DFT (PBEsol) run on orthorhombic CoCs2Se2 [Ibam, no. 72], (100)-plane biaxial strain: +1.6%, cell clamped out of plane (remark: not the ground state) finished: highest spin magnetic moment among all atomic sites = 2.135 μB, E(ε) − E(0) = 2.652 meV per atom, mean in-plane stress σ∥ (positive = tensile) = 0.749 GPa
SevenNet-l3i5 (machine-learned potential) run on In2GaAlSe6 [P-6m2] finished: cell volume per atom = 25.6 Å^3/atom
PBE+D3(BJ) run on monoclinic Pt3ZrSe8 [P2/m, no. 10] finished: DOS within ~0.4 eV of EF = 0.261 states/eV per atom
MACE-MPA-0 (machine-learned potential) run on orthorhombic Ti2GeO6 [C222, no. 21] finished: minimum optical phonon frequency ω_min at the Γ point (imaginary modes negative) = -50.56 cm^-1
PET-OMat-S (machine-learned potential) run on orthorhombic CoPdGeSi [Pmn21, no. 31] finished: minimum optical phonon frequency ω_min at the Γ point (imaginary modes negative) = 97.74 cm^-1
PET-MAD-S 1.6 (machine-learned potential) run on hexagonal AlSc2 [P63/mmc, no. 194] finished: cell volume per atom = 21.3 Å^3/atom
DFT (r2SCAN) run on Na2PbClF6 [Fm-3m] finished: cell volume per atom = 20.9 Å^3/atom
DFT (PBEsol) run on rhombohedral GaScO3 [R3c, no. 161] finished: calculated direct gap Eg,dir = 3.551 eV
DFT (PBE) run on GeSi3O8 [P-4m2], at 6 GPa finished: cell volume per atom = 17.5 Å^3/atom
LAK run on orthorhombic GaInP2 [Pmn21, no. 31] finished: hole eff. mass (directional harmonic avg.) = 0.263 m0
DFT (PBEsol) run on Mg3PAs [Pmm2] finished: calculated band gap = 1.18 eV
DFT (PBE) run on ZnAuScO4 [R3m] (remark: doubtful: it includes the strain energy of another functional's geometry) finished: formation energy per atom = -1.49 eV per atom
DFT-LDA run on trigonal YScO3 [P3m1, no. 156] (remark: doubtful: the cell is unstable against strain in DFT) finished: single-crystal elastic constant C11 = 286.8 GPa, single-crystal elastic constant C12 = 180.3 GPa, single-crystal elastic constant C13 = 118.5 GPa, single-crystal elastic constant C33 = 202.5 GPa, single-crystal elastic constant C44 = 96.52 GPa
DFT-LDA run on In3AlO6 [R3], -2% biaxial strain in the (10-10) plane finished: average electron effective mass = 0.23 m0
MACE-MPA-0 (machine-learned potential) run on orthorhombic NiCo11Mo2Ta2 [Amm2, no. 38], -0.75% isotropic strain within the (001) plane finished: cell volume per atom = 11.8 Å^3/atom
PBEsol+U run on rhombohedral Sc3PO7 [R3m, no. 160] (remark: doubtful) finished: average electron effective mass = 5.14 m0